Computed values

Q: What does LAK on r2SCAN geometries give for the metal atom (of those within 4 Å) whose 1s level changes most at interstitial H (charge +1) in amorphous oxide with a metal composition of In:Ga:Zn = 4:1:1 (remark: such values missed their lab check; a learned potential made the glass; some sites aren't minima in HSE06; some sites include a lasting rearrangement of the glass)?
A: The mean absolute ⁷¹Ga NQCC (C_Q) across 4 sites where that atom is Ga is 22.4 MHz, the absolute ⁷¹Ga C_Q (lowest of 4 sites where that metal is Ga) is 17.4 MHz, the maximum absolute ⁷¹Ga quadrupolar coupling constant C_Q among 4 sites where that atom is Ga is 27.7 MHz and the SD (1σ) of absolute ⁷¹Ga C_Q values (4 Ga sites) is 4.4 MHz.

Q: What does r2SCAN meta-GGA give for the nearest metal to an H on metal at an O vacancy holding two H (charge 0) in amorphous oxide with a metal composition of In:Ga:Zn = 3:2:1 (remark: such values missed their lab check; a learned potential made the glass; some sites include a lasting rearrangement of the glass)?
A: The mean absolute ⁷¹Ga NQCC (C_Q) across 9 sites where that atom is Ga is 16.5 MHz, the absolute ⁷¹Ga C_Q (lowest of 9 sites where that metal is Ga) is 4.6 MHz, the maximum absolute ⁷¹Ga quadrupolar coupling constant C_Q among 9 sites where that atom is Ga is 38.1 MHz and the SD (1σ) of absolute ⁷¹Ga C_Q values (9 Ga sites) is 10.7 MHz.

Q: What does r2SCAN meta-GGA give for the nearest metal to an H on metal at interstitial H (charge -1) in amorphous oxide with a metal composition of In:Ga:Zn = 2:3:1 (remark: such values missed their lab check; a learned potential made the glass; most sites include a lasting rearrangement of the glass; most sites probably have a lower form)?
A: The mean absolute ⁷¹Ga NQCC (C_Q) across 15 sites where that atom is Ga is 19.6 MHz, the absolute ⁷¹Ga C_Q (lowest of 15 sites where that metal is Ga) is 10.0 MHz, the maximum absolute ⁷¹Ga quadrupolar coupling constant C_Q among 15 sites where that atom is Ga is 35.5 MHz, the SD (1σ) of absolute ⁷¹Ga C_Q values (15 Ga sites) is 8.0 MHz, the mean magnitude of the ⁷¹Ga quadrupole coupling constant C_Q over the 7 sites bonded to 3 O and 1 H is 21.5 MHz and the mean magnitude of the ⁷¹Ga quadrupole coupling constant C_Q over the 6 sites bonded to 4 O and 1 H is 16.7 MHz.

Task: estimate the HSE06 on r2SCAN geometries result for the metal atom (of those within 4 Å) whose 1s level changes most at an O vacancy (charge +2) in amorphous oxide with a metal composition of In:Ga:Zn = 1:3:2 (remark: such values missed their lab check; a learned potential made the glass; some sites include a lasting rearrangement of the glass).
Answer: mean absolute ⁷¹Ga NQCC (C_Q) across 14 sites where that atom is Ga 29.4 MHz, absolute ⁷¹Ga C_Q (lowest of 14 sites where that metal is Ga) 7.7 MHz, maximum absolute ⁷¹Ga quadrupolar coupling constant C_Q among 14 sites where that atom is Ga 65.6 MHz and SD (1σ) of absolute ⁷¹Ga C_Q values (14 Ga sites) 15.6 MHz

Task: estimate the r2SCAN meta-GGA result for the nearest metal to an H on metal at an O vacancy holding one H (charge +1) in amorphous oxide with a metal composition of In:Ga:Zn = 3:1:1 (remark: such values missed their lab check; a learned potential made the glass; some sites include a lasting rearrangement of the glass).
Answer: mean absolute ⁷¹Ga NQCC (C_Q) across 8 sites where that atom is Ga 17.1 MHz, absolute ⁷¹Ga C_Q (lowest of 8 sites where that metal is Ga) 6.7 MHz, maximum absolute ⁷¹Ga quadrupolar coupling constant C_Q among 8 sites where that atom is Ga 32.1 MHz, SD (1σ) of absolute ⁷¹Ga C_Q values (8 Ga sites) 8.1 MHz, mean magnitude of the ⁷¹Ga quadrupole coupling constant C_Q over the 3 sites bonded to 3 O and 1 H 17.0 MHz and mean magnitude of the ⁷¹Ga quadrupole coupling constant C_Q over the 5 sites bonded to 4 O and 1 H 17.2 MHz

Q: What does LAK on r2SCAN geometries give for a metal with a share of the trapped electrons at an O vacancy holding one H (charge -1; with two electrons trapped on metals) in amorphous indium-gallium oxide (3:1 In:Ga) (remark: such values missed their lab check; a learned potential made the glass; most sites may ionize in a larger cell; some sites aren't minima in HSE06; some sites include a lasting rearrangement of the glass; most sites are probably less stable than at charge +1)?
A: The mean absolute ⁷¹Ga NQCC (C_Q) across 8 sites where that atom is Ga is 24.9 MHz, the absolute ⁷¹Ga C_Q (lowest of 8 sites where that metal is Ga) is 16.3 MHz, the maximum absolute ⁷¹Ga quadrupolar coupling constant C_Q among 8 sites where that atom is Ga is 36.2 MHz and the SD (1σ) of absolute ⁷¹Ga C_Q values (8 Ga sites) is 6.9 MHz.